First-principles data

Task: estimate the scalar-relativistic PBE0 result for an isolated pair of neutral Mg and Ge atoms (lowest electronic state found, head-on collision, by centre-of-mass energy) (remark: not checked against measurements).
Answer: closest-approach distance at 1000 eV 0.4555 Å and closest-approach distance at 3000 eV 0.3017 Å

Task: estimate the scalar-relativistic r2SCAN result for an isolated neutral O–Ni atom pair (lowest electronic state found, head-on collision, by centre-of-mass energy) (remark: not checked against measurements).
Answer: closest-approach distance at 1 eV 1.236 Å, closest-approach distance at 3 eV 1.194 Å, closest-approach distance at 10 eV 1.095 Å, closest-approach distance at 30 eV 0.945 Å, closest-approach distance at 100 eV 0.734 Å and closest-approach distance at 300 eV 0.552 Å

Q: What does scalar-relativistic PBE0 give for an isolated pair of neutral Zn and Cd atoms (lowest electronic state found, head-on collision, by centre-of-mass energy) (remark: not checked against measurements)?
A: The closest-approach distance at 1 eV is 2.263 Å, the closest-approach distance at 3 eV is 1.976 Å, the closest-approach distance at 10 eV is 1.662 Å, the closest-approach distance at 30 eV is 1.391 Å, the closest-approach distance at 100 eV is 1.113 Å and the closest-approach distance at 300 eV is 0.866 Å.

Q: What does scalar-relativistic CCSD(T) give for an isolated neutral He–Ge atom pair (lowest electronic state found, head-on collision, by centre-of-mass energy) (remark: not checked against measurements)?
A: The closest-approach distance at 1000 eV is 0.2293 Å and the closest-approach distance at 3000 eV is 0.1299 Å.

Task: estimate the scalar-relativistic MP2 result for an isolated pair of neutral N and Ba atoms (lowest electronic state found, head-on collision, by centre-of-mass energy) (remark: not checked against measurements).
Answer: closest-approach distance at 1000 eV 0.4604 Å

Task: estimate the scalar-relativistic CCSD(T) result for an isolated neutral N–La atom pair (lowest electronic state found, head-on collision, by centre-of-mass energy) (remark: not checked against measurements).
Answer: closest-approach distance at 1000 eV 0.4594 Å and closest-approach distance at 3000 eV 0.297 Å

Q: What does scalar-relativistic r2SCAN give for an isolated neutral P–Hf atom pair (lowest electronic state found, head-on collision, by centre-of-mass energy) (remark: not checked against measurements; lacks spin-orbit coupling, which matters here)?
A: The closest-approach distance at 1 eV is 1.724 Å, the closest-approach distance at 3 eV is 1.665 Å, the closest-approach distance at 10 eV is 1.520 Å, the closest-approach distance at 30 eV is 1.306 Å, the closest-approach distance at 100 eV is 1.039 Å and the closest-approach distance at 300 eV is 0.801 Å.

Task: estimate the scalar-relativistic CCSD(T) result for an isolated pair of neutral V and Re atoms (lowest electronic state found, head-on collision, by centre-of-mass energy) (remark: not checked against measurements; lacks spin-orbit coupling, which matters here).
Answer: closest-approach distance at 1 eV 1.531 Å, closest-approach distance at 3 eV 1.485 Å, closest-approach distance at 10 eV 1.384 Å, closest-approach distance at 30 eV 1.240 Å and closest-approach distance at 100 eV 1.037 Å